Formula; Case; Theory; Remark; Result
F/Si(100)-(2×1) (1 ML, one F per dimer atom); "surface F atom (bonded to Si of the adsorbate; level with the adsorbate-free surface's top heavy atom) beside reacted SiH2I2 (split into FH2ISi (with F from the slab, with no bond to the surface) and I (on Si)), coverage 0.85 × 10¹⁴ cm⁻²"; r2SCAN ΔSCF on r2SCAN+rVV10 geometries; "its lab check passed, but had no case like this; other products may be lower"; F 1s core-level binding energy (CLBE, from the surface's pre-adsorption vacuum level, aligned to one measured peak) 692.07 eV
fluorinated ZnO(10-10) (wurtzite) with F at 11.9 per nm²; "F atom (in C5HF6O2; bonded to C; one of 6 alike) of reacted hexafluoroacetylacetone (enol) (split into C5HF6O2 (on Zn) and H (on O)), coverage 0.75 × 10¹⁴ cm⁻²"; HSE06 ΔSCF on r2SCAN+rVV10 geometries; "its lab check passed, but had no case like this; the surface is metastable, as it has a lower form; other products may be lower"; F 1s core-level binding energy (CLBE, from the surface's pre-adsorption vacuum level, aligned to one measured peak) 694.13 eV
clean Ge(100)-p(2×2) with buckled dimers; "F atom (bonded to C; F-C 1.37 Å; one of 4 alike) of intact adsorbed hexafluorobutadiene, coverage 0.78 × 10¹⁴ cm⁻²"; HSE06 ΔSCF on r2SCAN+rVV10 geometries; its lab check passed, but had no case like this; F 1s core-level binding energy (CLBE, from the surface's pre-adsorption vacuum level, aligned to one measured peak) 691.07 eV
bare, unpassivated (10-10) GaN; "F atom (bonded to B; one of 2 alike) of intact adsorbed BF3, coverage 1.01 × 10¹⁴ cm⁻²"; PBEsol ΔSCF on r2SCAN+rVV10 geometries; "its lab check passed, but had no case like this; partly dissociated, with a bond stretched by over 18%"; F 1s core-level binding energy (CLBE, from the surface's pre-adsorption vacuum level, aligned to one measured peak) 690.49 eV
amorphous Al2O3 on amorphous SiO2; "added F atom (bonded to 1 Al at 1.74 Å; 0.4 Å into the amorphous SiO2 from the interface) at an O vacancy with added 2 F (charge 0; 0.2 Å into the amorphous Al2O3 from the interface) in a stack"; HSE06 ΔSCF; "atoms' shifts narrowly missed their lab check; one small model of the interface"; F 1s BE vs. amorphous Al2O3 VBM (calibrated to one measured line) 681.12 eV
SiO2 on the polar faces of 4H-SiC (model 4); "added F atom (bonded to 1 Si at 1.68 Å; 2.4 Å into the amorphous SiO2 from the interface at the Si face (0001) of 4H-SiC) at a regular C-C bond with added 2 F (charge -2; 0.2 Å into the amorphous SiO2 from the interface at the Si face (0001) of 4H-SiC) in a stack"; r2SCAN ΔSCF on HSE06 geometries; "atoms' shifts narrowly missed their lab check; one small model of the interface; the passivant doesn't stay bonded at the defect"; F 1s core-electron binding energy (CEBE) from the 4H-SiC VBM, with one-line calibration to experiment 681.78 eV
amorphous In3GaZn2O8 with an amorphous Al2O3 overlayer; "added F atom (bonded to 2 Al at 1.80 to 1.97 Å with an angle of 103°; 5.1 Å into the amorphous Al2O3 from the interface) at an O vacancy with added F (charge +1; 5.1 Å into the amorphous Al2O3 from the interface) in a stack"; HSE06 ΔSCF; "atoms' shifts narrowly missed their lab check; one small model of the interface"; core-level F 1s binding energy (on a scale that puts the mean O 1s line of the amorphous Al2O3 at 531 eV, calibrated to one measured line of each element) 687.17 eV